Calculated properties

At the r²SCAN level, orthorhombic magnesium palladium antimonide MgPd₄Sb in No. 65 shows an elastic constant (C44) of 64.7 GPa, an elastic constant (C55) of 1.7 GPa and an elastic constant (C66) of 67.4 GPa.
At the r²SCAN level, Y2MgZr3N6 in C2/m shows an elastic constant (C11) of 412 GPa, an elastic constant (C12) of 101 GPa, an elastic constant (C13) of 114 GPa, an elastic constant (C22) of 420 GPa, an elastic constant (C23) of 109 GPa and an elastic constant (C33) of 395 GPa.
According to r²SCAN, KAlP2O7 in P21/c has an elastic constant (C46) of 0.0 GPa.
According to r²SCAN, monoclinic La₃B₂N₃ in No. 10 has an elastic constant (C46) of 1.4 GPa.
At the r²SCAN level, orthorhombic intermetallic BaSrAuIn in No. 38 shows an elastic constant (C44) of 10.1 GPa, an elastic constant (C55) of 13.0 GPa and an elastic constant (C66) of 13.7 GPa.
At the r²SCAN level, Sr2RhIr in Amm2 shows an elastic constant (C11) of 168 GPa, an elastic constant (C12) of 28.3 GPa, an elastic constant (C13) of 44.1 GPa, an elastic constant (C22) of 84.9 GPa, an elastic constant (C23) of 37.8 GPa and an elastic constant (C33) of 69.4 GPa.
According to r²SCAN+rVV10, orthorhombic C₂H₁₄N₆O₆P₂Zn in No. 43 has an elastic constant (C44) of 11.3 GPa, an elastic constant (C55) of 15.8 GPa and an elastic constant (C66) of 13.7 GPa.
At the r²SCAN+rVV10 level, triclinic Rb₂Sb₄S₇ in No. 2 shows an elastic constant (C44) of 12.1 GPa, an elastic constant (C55) of 7.2 GPa, an elastic constant (C66) of 7.3 GPa, an elastic constant (C14) of 1.6 GPa, an elastic constant (C15) of -1.8 GPa and an elastic constant (C16) of 2.6 GPa.
According to r²SCAN+U, orthorhombic strontium cobalt oxide SrCoO₃ in No. 36 has an elastic constant (C11) of 224 GPa, an elastic constant (C12) of 82.9 GPa, an elastic constant (C13) of 81.1 GPa, an elastic constant (C22) of 234 GPa, an elastic constant (C23) of 65.3 GPa and an elastic constant (C33) of 236 GPa.
According to r²SCAN, rhombohedral Y₈P₃NS₃ in No. 166 has an elastic constant (C11) of 162 GPa, an elastic constant (C12) of 45.3 GPa, an elastic constant (C13) of 60.2 GPa, an elastic constant (C33) of 154 GPa, an elastic constant (C44) of 75.5 GPa and an elastic constant (C14) of -20.4 GPa.
At the r²SCAN+rVV10 level, tetragonal thallium tin bromide TlSn₂Br₅ in No. 140 shows an elastic constant (C11) of 33.8 GPa, an elastic constant (C12) of 15.6 GPa, an elastic constant (C13) of 11.3 GPa, an elastic constant (C33) of 28.4 GPa, an elastic constant (C44) of 10.7 GPa and an elastic constant (C66) of 16.3 GPa.
According to r²SCAN, monoclinic silver chromium vanadium sulfide Ag₂CrV₂S₆ in No. 12 has an elastic constant (C46) of 0.6 GPa.
At the r²SCAN level, monoclinic BaBiO3 in C2/m shows an elastic constant (C44) of 33.0 GPa, an elastic constant (C55) of 62.1 GPa, an elastic constant (C66) of 34.3 GPa, an elastic constant (C15) of 5.8 GPa, an elastic constant (C25) of -12.4 GPa and an elastic constant (C35) of -10.4 GPa.
At the r²SCAN level, Y3Au2Al7 in Cmmm shows an elastic constant (C11) of 183 GPa, an elastic constant (C12) of 58.0 GPa, an elastic constant (C13) of 36.5 GPa, an elastic constant (C22) of 183 GPa, an elastic constant (C23) of 54.5 GPa and an elastic constant (C33) of 160 GPa.
According to r²SCAN, orthorhombic Tb₂GeB₂O₈ in No. 60 has an elastic constant (C44) of 78.0 GPa, an elastic constant (C55) of 72.9 GPa and an elastic constant (C66) of 93.2 GPa.
At the r²SCAN level, triclinic intermetallic Mg₂In₃Ga₂ in No. 2 shows an elastic constant (C45) of -3.9 GPa, an elastic constant (C46) of -0.2 GPa and an elastic constant (C56) of 2.8 GPa.
At the r²SCAN+U level, monoclinic calcium zirconium vanadium oxide Ca₂ZrVO₆ in No. 14 shows an elastic constant (C46) of 6.4 GPa.
At the r²SCAN+rVV10 level, monoclinic titanium selenide TiSe₃ in No. 11 shows an elastic constant (C44) of 19.2 GPa, an elastic constant (C55) of 7.8 GPa, an elastic constant (C66) of 26.2 GPa, an elastic constant (C15) of -0.5 GPa, an elastic constant (C25) of 0.1 GPa and an elastic constant (C35) of 0.6 GPa.
At the r²SCAN+rVV10 level, trigonal magnesium aluminum selenide Mg₂Al₂Se₅ in No. 164 shows an elastic constant (C11) of 101 GPa, an elastic constant (C12) of 35.8 GPa, an elastic constant (C13) of 14.9 GPa, an elastic constant (C33) of 53.9 GPa, an elastic constant (C44) of 13.5 GPa and an elastic constant (C14) of 1.8 GPa.
According to r²SCAN, orthorhombic AgTeO₄ in No. 29 has an elastic constant (C44) of 23.0 GPa, an elastic constant (C55) of 48.4 GPa and an elastic constant (C66) of 141 GPa.
At the r²SCAN level, monoclinic rubidium sodium vanadium oxide Rb₃NaV₂O₇ in No. 12 shows an elastic constant (C44) of 21.2 GPa, an elastic constant (C55) of 15.9 GPa, an elastic constant (C66) of 20.2 GPa, an elastic constant (C15) of -13.6 GPa, an elastic constant (C25) of -2.0 GPa and an elastic constant (C35) of -3.6 GPa.
At the r²SCAN level, trigonal lanthanum scandium nickel phosphide LaScNi₂P₂ in No. 164 shows an elastic constant (C11) of 243 GPa, an elastic constant (C12) of 92.7 GPa, an elastic constant (C13) of 91.3 GPa, an elastic constant (C33) of 148 GPa, an elastic constant (C44) of 62.7 GPa and an elastic constant (C14) of 10.6 GPa.
At the r²SCAN+U+rVV10 level, monoclinic titanium chloride TiCl₃ in No. 12 shows an elastic constant (C11) of 51.9 GPa, an elastic constant (C12) of 16.4 GPa, an elastic constant (C13) of 2.1 GPa, an elastic constant (C22) of 46.9 GPa, an elastic constant (C23) of 4.2 GPa and an elastic constant (C33) of 24.6 GPa.
According to r²SCAN+rVV10, Y2SnSe4 in C2/m has an elastic constant (C46) of 0.5 GPa.